First-principles data

Crystal	Symmetry	Case	Theory	Remark	Result
Cd2HgSTe2	Imm2	-	r2SCAN	without LO-TO splitting	highest zone-center phonon 233 cm⁻¹
CaTiIr<sub>2</sub>	P4/mmm, No. 123	-	PBEsol+DMFT	-	largest lasting moment of a d shell in the paramagnet 0.054 μB; largest instantaneous moment of a d shell 1.532 μB; mass enhancement of the quasiparticles 1.029
L12 Ni<sub>3</sub>Al	-	under biaxial strain of +1.2% in the (110) plane	PBEsol+DMFT	-	largest lasting moment of a d shell in the paramagnet 0.157 μB; largest instantaneous moment of a d shell 1.002 μB; mass enhancement of the quasiparticles 1.680
La<sub>2</sub>NiZnC	P4/mmm, No. 123	-	PBEsol	without LO-TO splitting	highest zone-center phonon 788 cm⁻¹
Sc<sub>2</sub>Ru<sub>2</sub>Al	Immm, No. 71	using the Sc<sub>2</sub>Co<sub>2</sub>Al cell parameters	PBEsol	-	lowest optical phonon at the zone centre (negative if imaginary) 103.4 cm⁻¹
NbRh<sub>5</sub>	Cmmm, No. 65	(001) plane strained biaxially by +2.4%, remaining dimensions unchanged	PET-OMAD-S (machine-learned potential)	without LO-TO splitting	highest zone-center phonon 217 cm⁻¹
HgZn<sub>4</sub>Se<sub>4</sub>Te	Imm2, No. 44	-	LDA	-	volume 24.1 Å³ per atom
CsAcTeSe	R3m, No. 160	-0.5% [11-20] uniaxial strain	r2SCAN	-	lowest optical phonon at the zone centre (negative if imaginary) 45.95 cm⁻¹; mean electronic relative permittivity 4.781; long-wavelength refractive index (mean over directions) 2.187
GaAlS<sub>3</sub>	Cc, No. 9	-	r2SCAN+D3(BJ)-ATM	-	lowest optical phonon at the zone centre (negative if imaginary) 83.49 cm⁻¹; mean electronic relative permittivity 5.018; long-wavelength refractive index (mean over directions) 2.240
Ca<sub>3</sub>MgN	Pm-3m, No. 221	-	PBEsol	without LO-TO splitting	highest zone-center phonon 260 cm⁻¹
VCrNi8	P4/m	-	PBEsol	without LO-TO splitting	highest zone-center phonon 285 cm⁻¹
LaYGaIn	F-43m	-	PBEsol	-	formation energy -0.54 eV per atom
Sr2YInAg2Se6	Cm	-	SevenNet-l3i5 (machine-learned potential)	without LO-TO splitting	highest zone-center phonon 185 cm⁻¹
ScHgZnAl	F-43m	-	HSE06	without LO-TO splitting	highest zone-center phonon 195 cm⁻¹
GdCoSi3	Fmm2	-	HSE06	-	magnetic moment 1.39 μB per atom
LaYBi<sub>2</sub>	R-3m, No. 166	under biaxial strain of +0.5% in the (10-10) plane	r2SCAN	-	density of states within about 0.2 eV of the Fermi level 0.104 states/eV per atom; energy relative to the unstrained cell 0.497 meV/atom; mean in-plane stress, positive in tension 0.468 GPa
KBrF6	R-3m	-	PBEsol	-	volume 15.4 Å³ per atom
Cs<sub>2</sub>Li<sub>4</sub>Br<sub>3</sub>Cl<sub>3</sub>	I222, No. 23	-	HISS+SOC	doubtful	hole mass (harmonic mean over directions) 2.022 m_e
Y<sub>2</sub>LuAlO<sub>6</sub>	R-3, No. 148	(10-10) plane strained biaxially by +2%, remaining dimensions unchanged	PBEsol	-	static dielectric constant 18.3
PoTeCl<sub>2</sub>	C2/m, No. 12	-	r2SCAN+D3(BJ)	doubtful	hole mass (harmonic mean over directions) 0.533 m_e
TaNb2Mo5	I4/mmm	-1% biaxial strain in the (001) plane	r2SCAN	-	lowest optical phonon at the zone centre (negative if imaginary) 131.2 cm⁻¹
Ga4BP4Sb	R3m	-	r2SCAN	-	density of states within about 0.2 eV of the Fermi level 0.084 states/eV per atom
Lu2N	R-3m	-	optB88-vdW	-	resistivity times mean free path, ρλ (in the basal plane) 10.71 10⁻¹⁶ Ω m²; resistivity times mean free path, ρλ (along c) 35.70 10⁻¹⁶ Ω m²
BaPt<sub>2</sub>Zn<sub>3</sub>	P6/mmm, No. 191	-	r2SCAN	-	formation energy -0.60 eV per atom
Sc<sub>2</sub>InYN<sub>4</sub>	Cm, No. 8	-	GW (G0W0 from HSE06)	-	computed band gap 2.15 eV
Hf<sub>2</sub>PdN	R-3m, No. 166	-	HSE12+SOC	-	computed band gap 0.00 eV
ZrNbV4	F-43m	+1% uniaxial strain along [111]	HSE06	-	volume 15.4 Å³ per atom
Si<sub>3</sub>C	R3m, No. 160	pressurized to 5 GPa	vdW-DF2	-	volume 15.2 Å³ per atom
tetragonal DyO8V2Y	I-4m2	-	HSE06	doubtful: it includes the strain energy of another functional's geometry	energy of mixing from YVO4 and DyVO4 in the I41/amd structure -0.454 meV/atom
In2SnPb	F222	-	WC	-	computed band gap 0.00 eV
CsKSeS	P3m1, No. 156	-	HSE06	-	computed smallest direct gap 2.368 eV
TiZrSnC	P-6m2, No. 187	-	PET-OMAD-S (machine-learned potential)	-	bulk modulus 126 GPa